Calculations on the neutral Al vacancy (next to 10 Al and 2 Cu) in Al7Cu [P1] (periodic cell with 32 atoms) with r2SCAN+D4 yield a DOS near EF (about ±0.4 eV) of 0.333 states/eV per atom.

With HSE06, we obtain for a Co2Fe(001) slab [C2/m] (t_film = 4.0 Å) an electron work function of 4.74 eV.

With HSE12, we obtain for Mo11HfGe4 [Cc] (dopants on mutually distant sites) (remark: doubtful: it includes the strain energy of another functional's geometry) a pair association energy (negative favors association) of 0.006 eV.

With PBEsol, we obtain for a neutral Ag-on-Sc antisite in Sc3Ag4Ge2 [P31m] (27-atom cell, from the pure elements) a formation enthalpy of 2.41 eV.